Computed values

hexagonal Zn₂Ti₃O₈ in P6₃mc; r²SCAN; r2SCAN electronic dielectric constant: 5.25
tetragonal zinc germanium diphosphide (ZnGeP₂) in P4̄m2; r²SCAN; r2SCAN electronic dielectric constant: 11.07 [measured: ZnGeP2 (chalcopyrite, I-42d): electronic permittivity = 10.07]
tetragonal copper aluminium ditelluride (CuAlTe₂) in P4̄m2; r²SCAN; r2SCAN electronic dielectric constant: 8.51
tetragonal Bi₂Mg₈Te₅ in I4̄m2; r²SCAN; r2SCAN electronic dielectric constant: 6.35
Ag4HgGe2S7 in Cc; r²SCAN; r2SCAN electronic dielectric constant: 7.23
rhombohedral NaAgF₂ in R3̄m; r²SCAN; r2SCAN electronic dielectric constant: 2.71
tetragonal HgBeO₂ in I4̄m2; r²SCAN; r2SCAN electronic dielectric constant: 5.59
LuAu3O6 in P3121; r²SCAN; r2SCAN electronic dielectric constant: 6.34